DFT results

SrGaSiH [No. 156], -2% (0001) biaxial strain by DFT-PBEsol (remark: doubtful) → mean nearest-neighbour (NN) spacing 2.079 Å
Na-Au compound NaAu [No. 227], keeping the NaIn lattice by DFT-PBEsol → mean nearest-neighbour (NN) spacing 3.166 Å, mean Au-site bond distance (CN = 8) 3.166 Å
B2 RbBr, keeping the CsBr lattice by DFT-PBEsol → mean nearest-neighbour (NN) spacing 3.678 Å, mean Rb-site bond distance (CN = 8) 3.678 Å
wurtzite ZnS [P63mc], +1.6% biaxial strain in the (0001) plane, other dimensions held by DFT-PBEsol → mean nearest-neighbour (NN) spacing 2.340 Å, minimum first-shell distance around Zn 2.340 Å, longest Zn bond length in the first coordination shell 2.345 Å
Rh-Cu-Al compound RhCuAl [No. 216], keeping the AgCuAl lattice by DFT-PBEsol → mean nearest-neighbour (NN) spacing 2.525 Å, mean Rh-site bond distance (CN = 4) 2.525 Å
L12 PtCu3, under uniaxial strain of +2.4% in the [001] direction, other dimensions fixed by DFT-PBEsol → mean nearest-neighbour (NN) spacing 2.594 Å, minimum first-shell distance around Pt 2.594 Å, longest Pt bond length in the first coordination shell 2.625 Å
Hf-Al compound HfAl2 [No. 139], keeping the TiAl2 lattice by DFT-PBEsol → mean nearest-neighbour (NN) spacing 2.763 Å, mean Hf-site bond distance (CN = 12) 2.851 Å
B2 MgAg [Pm-3m], on the lattice of MgHg by DFT-PBEsol → mean nearest-neighbour (NN) spacing 2.977 Å, mean Ag-site bond distance (CN = 8) 2.977 Å
yttrium ruthenium silicide (YRu2Si2) [No. 139], keeping the LaRu2Si2 lattice by DFT-PBEsol → mean nearest-neighbour (NN) spacing 2.555 Å, mean Y-site bond distance (CN = 18) 3.284 Å
VNb2CN2 [No. 139], keeping the ZrNb2CN2 lattice by DFT-r2SCAN → mean nearest-neighbour (NN) spacing 2.122 Å, mean V-site bond distance (CN = 6) 2.242 Å
zirconium ruthenium niobium nitride (ZrRuNb2N4) [No. 187], keeping the ZrTaNb2N4 lattice by DFT-PBEsol → mean nearest-neighbour (NN) spacing 2.197 Å, mean Ru-site bond distance (CN = 6) 2.202 Å
tantalum hafnium tungsten carbide (TaHfWC3) [No. 107], keeping the TaNbWC3 lattice by DFT-r2SCAN → mean nearest-neighbour (NN) spacing 2.207 Å, mean Hf-site bond distance (CN = 6) 2.231 Å
lithium indium germanide (LiInGe) [No. 216], keeping the LiInSn lattice by DFT-PBEsol → mean nearest-neighbour (NN) spacing 2.893 Å, mean Ge-site bond distance (CN = 8) 2.893 Å
cubic GaP, keeping the AlP lattice by DFT-PBEsol → mean nearest-neighbour (NN) spacing 2.368 Å, mean Ga-site bond distance (CN = 4) 2.368 Å
Pt-Ni compound Pt3Ni2 [No. 164], keeping the Al3Ni2 lattice by DFT-PBEsol → mean nearest-neighbour (NN) spacing 2.408 Å, d_avg (Pt site to first-shell neighbours) 2.604 Å
BaS [Fm-3m], on the lattice of PbS by DFT-PBEsol → mean nearest-neighbour (NN) spacing 2.950 Å, mean Ba-site bond distance (CN = 6) 2.950 Å
strontium aluminum germanide (SrAl2Ge2) [No. 164], keeping the SrAl2Si2 lattice by DFT-PBEsol → mean nearest-neighbour (NN) spacing 2.649 Å, mean Ge-site bond distance (CN = 4) 2.553 Å
TiNiSn [F-43m], on the lattice of HfNiSn by DFT-PBEsol → mean nearest-neighbour (NN) spacing 2.613 Å, mean Ti-site bond distance (CN = 4) 2.613 Å
ordered Sn0.5Si0.5O2 [No. 65], keeping the SnGeO4 lattice by DFT-PBEsol → mean nearest-neighbour (NN) spacing 1.893 Å, mean Si-site bond distance (CN = 6) 1.882 Å
ZB InP, under uniaxial strain of +2.4% in the [110] direction, other dimensions fixed by DFT-PBEsol → mean nearest-neighbour (NN) spacing 2.556 Å, minimum first-shell distance around P 2.556 Å, longest P bond length in the first coordination shell 2.571 Å
GaBO3 [No. 167], keeping the LuBO3 lattice by DFT-PBEsol → mean nearest-neighbour (NN) spacing 1.578 Å, mean Ga-site bond distance (CN = 6) 2.213 Å
antifluorite Li2Se [Fm-3m], +1.6% uniaxial strain along [001], other dimensions held by DFT-PBEsol → mean nearest-neighbour (NN) spacing 2.589 Å, minimum first-shell distance around Se 2.589 Å, longest Se bond length in the first coordination shell 2.589 Å
rutile-type ZnF2, +3% biaxial strain in (001), no Poisson relaxation by DFT-PBEsol → mean nearest-neighbour (NN) spacing 2.057 Å, minimum first-shell distance around F 2.057 Å, longest F bond length in the first coordination shell 2.108 Å
InAlP2 [P3m1], on the lattice of GaAlP2 by DFT-PBEsol → mean nearest-neighbour (NN) spacing 2.322 Å, mean In-site bond distance (CN = 4) 2.423 Å
zinc blende CdSe, +1% biaxial strain in (001), no Poisson relaxation by DFT-PBEsol → mean nearest-neighbour (NN) spacing 2.651 Å, minimum first-shell distance around Se 2.651 Å, longest Se bond length in the first coordination shell 2.651 Å
Cu [Fm-3m], +1.6% biaxial strain in the (001) plane, other dimensions held by DFT-PBEsol → mean nearest-neighbour (NN) spacing 2.540 Å, minimum first-shell distance around Cu 2.540 Å, longest Cu bond length in the first coordination shell 2.560 Å
scandium selenide (ScSe) [No. 225], keeping the ScS lattice by DFT-PBEsol → mean nearest-neighbour (NN) spacing 2.573 Å, mean Se-site bond distance (CN = 6) 2.573 Å
LuTl3 [Pm-3m], on the lattice of LuIn3 by DFT-PBEsol → mean nearest-neighbour (NN) spacing 3.199 Å, mean Tl-site bond distance (CN = 12) 3.199 Å
ScInN2 [P4/mmm], +3.6% shear strain between [001] and [110] by DFT-PBEsol → mean nearest-neighbour (NN) spacing 2.272 Å, minimum first-shell distance around In 2.272 Å, longest In bond length in the first coordination shell 2.301 Å
wurtzite HgS, keeping the CdS lattice by DFT-PBEsol → mean nearest-neighbour (NN) spacing 2.524 Å, mean Hg-site bond distance (CN = 4) 2.526 Å
Ba2NH [No. 166], +1% biaxial strain in (0001), no Poisson relaxation by DFT-PBEsol → mean nearest-neighbour (NN) spacing 2.815 Å, minimum first-shell distance around N 2.753 Å, longest N bond length in the first coordination shell 2.753 Å
scandium aluminum nitride (ScAl2N3) [No. 119], under uniaxial strain of -1.5% in the [110] direction, other dimensions fixed by DFT-PBEsol → mean nearest-neighbour (NN) spacing 1.932 Å, minimum first-shell distance around Al 1.907 Å, longest Al bond length in the first coordination shell 1.910 Å